DFT results

1. KAsSe<sub>2</sub> (space group Cc): RPBE ΔE<sub>f</sub> -0.61 eV/atom